DFT results

Within r2SCAN on HSE06 geometries, the Sc_Sn defect in tetragonal rutile stannic oxide (charge +1, spin 1, about C2v symmetry, nucleus: Sn with 6 O at 2.04 to 2.09 Å, 4.81 Å from the atom with the most spin, mean of 4 alike) (remark: the isotropic part lacks core polarization) is found to have a ¹¹⁹Sn isotropic hyperfine parameter of 14.0 MHz and an axial component b of the tin-119 hyperfine tensor (A∥ = A_iso + 2b) of -0.24 MHz.